At the PBEsol level, PdNiGe2 (palladium nickel germanide) (space group Pmn21) (uniaxial [100] strain of +1%) shows a cell volume per atom of 14.6 Å³ per atom. According to HSE06, a free-standing 2D crystal of ScSbSeTe2 has a calculated band gap of 1.28 eV. According to PBE, Cd3HgS2Se2 (space group Cm) has a cell volume per atom of 28.2 Å³ per atom. According to PBEsol, Ti3AlN4 (space group C2/m) has a DOS near E_F (about ±0.2 eV) of 0.395 states/eV per atom.